Computed values

Task: estimate the r2SCAN+rVV10 result for orthorhombic AgPoBr$_{4}$ in Cccm.
Answer: formation enthalpy -0.42 eV/atom

Q: What does r2SCAN+rVV10 give for monoclinic K$_{2}$BaUTe$_{4}$ (potassium barium uranium telluride) in P2/m?
A: The formation enthalpy is -1.42 eV/atom.

Q: What does r2SCAN meta-GGA give for KTP-type TlTiO(PO$_{4}$)?
A: The formation enthalpy is -2.57 eV/atom.

Task: estimate the r2SCAN meta-GGA result for cubic Mg-Nb-Ni-Ir compound MgNbNiIr in F-43m.
Answer: formation enthalpy -0.39 eV/atom